Within hybrid DFT (HSE06), an O vacancy near the SiO2/polar-Al0.25Ga0.75N interfaces (4.1 Å from the N-face Al0.25Ga0.75N (000-1) interface (interface 2) into the amorphous SiO2, bonded to 2 Si) (remark: one site in one model; a metastable level; this method missed its lab check) is found to have a vertical level above valence band of Al0.25Ga0.75N (charge +1 to 0) of 2.96 eV, a relaxation energy after the vertical transition (charge +1 to 0) of 1.93 eV and a mass-weighted displacement ΔQ between the charge states (+1/0) of 2.4 amu^½ Å.

Within hybrid DFT (HSE06), V_Ga near the interface of Si3N4 on the polar faces of Al0.25Ga0.75N (Al0.25Ga0.75N side of interface 1 (metal face (0001), against Si3N4), 0.7 Å deep, coordinated by 4 N) (remark: one site in one model; a metastable level; this method missed its lab check) is found to have a vertical level above valence band of Al0.25Ga0.75N (charge 0 to -1) of 2.32 eV, a relaxation energy after the vertical transition (charge 0 to -1) of 0.65 eV, a vertical level above valence band of Al0.25Ga0.75N (charge -1 to 0) of 1.12 eV, a relaxation energy after the vertical transition (charge -1 to 0) of 0.55 eV and a mass-weighted displacement ΔQ between the charge states (0/-1) of 1.9 amu^½ Å.